Calculated properties

LuAu2B2C (I4/mmm), on the lattice of LuNi2B2C by MS2 → theoretical bandgap energy 0.00 eV